SnCdTe2, sheet; PBEsol; calculated Eg (direct): 1.254 eV
Al2 O3 (R3m, No. 160), uniaxial strain ∥ [11-20]: +0.75%; PBE; strain-induced change in total energy: 0.345 meV/atom; tension-positive uniaxial stress: 1.754 GPa
Au1 Bi1 K2 (F-43m, No. 216); r2SCAN; formation enthalpy: -0.29 eV atom⁻¹
Li2TaNbO6 (R3), -2.25% uniaxial strain along [0001]; LDA; calculated band gap: 3.51 eV
B2 NiAl (Pm-3m, No. 221), uniaxial [111] strain of +2%, laterally clamped; PBEsol; ⟨dNN⟩: 2.485 angstrom; shortest Ni nearest-neighbour distance: 2.485 angstrom; longest Ni bond length in the first coordination shell: 2.529 angstrom
ordered In0.75Ga0.25Se (P3m1, No. 156), uniaxial strain ∥ [1-100]: -0.75%; PBEsol+D3(BJ); me*: 0.07 m0
N6 Sc5 Y1 (Pmmm, No. 47), -1.6% equibiaxial strain in (001); PBEsol; atomic volume: 11.4 Å³ per atom
Fe3 Ni2 (C2/m, No. 12); SevenNet-0 (machine-learned potential) (remark: without LO-TO splitting); highest optical phonon frequency at Γ: 271 cm-1
C1 Tl1 Zr2 (P63/mmc, No. 194), at the lattice parameters of Zr2CSn; r2SCAN; K0: 143 GPa
Ba2LaNbO6 (P4/mmm), at 7.5 GPa; revTPSS; electronic density of states near the Fermi level (within about 0.2 eV): 0.183 states/eV per atom
Cd1 Ge1 Li2 (Fm-3m, No. 225); PET-MAD-S 1.6 (machine-learned potential) (remark: without LO-TO splitting); highest optical phonon frequency at Γ: 335 cm-1
ordered Na0.5Li0.5BO2 (I-4, No. 82), at 3 gigapascals; PBE; dilatation ΔV/V: -1.927 %